First-principles data

HSE06 gives rhombohedral BiCaO3 [R-3, rhombohedral] a volume of 15.0 Å³/atom.
r2SCAN predicts that orthorhombic Ge4Hf2Mn3 [Fmmm, orthorhombic] (remark: doubtful: it includes the strain energy of another functional's geometry) has a formation energy of -0.35 eV/atom.
r2SCAN predicts that a neutral copper vacancy in rhombohedral AlCuF6 [R-3, rhombohedral] (simulation box of 32 atoms) has a reflectance at 589 nm of 11.87 %, a refractive index at 589 nm of 1.822, an extinction coefficient at 589 nm of 0.553, a refractive index at 193 nm of 1.088 and an extinction coefficient at 193 nm of 0.039.
MACE-MPA-0 (machine-learned potential) predicts that a neutral silicon vacancy (site 2 of 3) in monoclinic Ge5Si3 [Pm, monoclinic] (32-atom simulation cell, Ge-rich chemical potentials) has a formation energy of 2.14 eV.
optPBE-vdW predicts that triclinic Br2Pb3SeTe [P-1, triclinic] has an electron effective mass of 0.28 m_e.
PBEsol predicts that orthorhombic O4Zr3 [Fmmm, orthorhombic] has a volume of 12.1 Å³/atom.
HSE06 predicts that a neutral Nb vacancy (site 1 of 2) in TaNb3Mo4 [Pmmm] (32-atom cell, from the pure elements) (remark: doubtful: it includes the strain energy of another functional's geometry) has a formation energy of 5.29 eV.
LDA predicts that a (100) slab of tetragonal Cl5Cs2MoO [I4mm, tetragonal] (10.7 Å thick) has a largest spin moment on one atom of 0.790 μB.
r2SCAN predicts that a (100) slab of tetragonal Al2Cu5Ga [I4/mmm, tetragonal] (8.4 Å thick) has a calculated band gap of 0.00 eV.
HSE06 gives Nb substituting for Ti (8-fold site) in Cs4Ti3S14 [C2/c] (1 in 6) (remark: doubtful) a calculated widest gap near the Fermi level of 1.240 eV.
HISS predicts that Ni12AlAgCu2 [P-1] has a magnetic moment of 0.66 μB/atom.
SevenNet-l3i5 (machine-learned potential) gives Ti2Cr2C3N [R-3m] a volume of 9.2 Å³/atom.
MS0 predicts that Re substituting for Pb in PbO2 [Pnma] (1 in 8) has a density of states within about 0.4 eV of the Fermi level of 0.085 states/eV per atom.
r2SCAN predicts that a (0001) slab of hexagonal Mo3RbSe3 [P63/m, hexagonal] (4.5 Å thick) has an electron affinity of 4.15 eV.
r2SCAN-L predicts that trigonal C3Mo2NbW3 [P3m1, trigonal] has a density of states within about 0.4 eV of the Fermi level of 0.450 states/eV per atom.
HSE06@PBE predicts that a (10-10) slab of hexagonal AuO2Y [P63/mmc, hexagonal] (12.2 Å thick) has a calculated band gap of 3.42 eV.
PET-OMAD-S (machine-learned potential) predicts that orthorhombic Al3GeW2 [Amm2, orthorhombic] (remark: doubtful: the cell and its end members may not have kept one structure) has an energy of mixing from WGe2 and WAl2 in the I4/mmm structure of -10.06 meV/atom.
r2SCAN gives In substituting for Ag in AgBC4N4 [P-43m] (1 in 4) a calculated widest gap near the Fermi level of 4.125 eV and a calculated gap between filled and empty levels of 4.125 eV.
r2SCAN predicts that yttrium replacing scandium in CsCl-type AuSc (1 in every 16 substituted) has a substitution energy of 0.02 eV.
r2SCAN predicts that a (110) slab of tetragonal GaRu5Ti4 [P4/mmm, tetragonal] (8.6 Å thick) has a mean distance to the nearest neighbour of 2.556 Å, a distance between the film's outermost nuclei of 6.835 Å and a shortest distance between two atoms of 2.511 Å.
HISS gives Ag6Cu [R-3m] a calculated band gap of 0.00 eV.
SG4 predicts that gold replacing palladium (next to 3 Ir and 9 Pd) in rhombohedral Ir2Pd3 [R-3m, rhombohedral] (1 in every 21 substituted) has a density of states within about 0.4 eV of the Fermi level of 1.263 states/eV per atom.
optPBE-vdW gives cadmium replacing copper in CuMoO4-III (1 in every 4 substituted) (remark: not the ground state) a net spin moment of the cell of 2.999 μB and a largest spin moment on one atom of 0.594 μB.
PBEsol predicts that TaMnNi3Rh3 [Amm2] has a volume of 12.7 Å³/atom.